Computed values

The band of the O-H stretch of hydrogen-bonded OH bonded to Si (the higher in wavenumber of 2 such; one mode per cell) at the reacting site before the step O-H* + SiMe3(NEt2) → O-SiMe2(NEt2)* + CH4 on amorphous SiO2 with 4.1 OH per nm² (1.5 nm² cell) was studied in r²SCAN+rVV10 (remark: one small patch, and a learned potential made the glass), where its avg. bond length (stretching bonds) equals 0.972 angstrom, its bond-projected interatomic force constant in Cartesian coordinates equals 44.4 eV/Å² and its H···O hydrogen-bond length equals 1.90 angstrom.